| formula | symmetry | method | remark | excess enthalpy over a mechanical mixture of Cc Hg3SSe2 and Cc Hg3STe2 [meV/atom] |
|---|---|---|---|---|
| triclinic Hg6S2TeSe3 | P1, triclinic | optB86b-vdW | doubtful: it includes the strain energy of another functional's geometry | 2.651 |